compound; functional; remark; 0 K thermochemical threshold energy [eV]
gas-phase ion-pair formation e⁻ + Hf(NiPr2)(OMe)3 → Hf(NiPr2)(OMe)2⁺ (rearranged) + OCH3⁻ + e⁻; ωB97M-V//ωB97X-D3(BJ); not checked against measurements; 8.95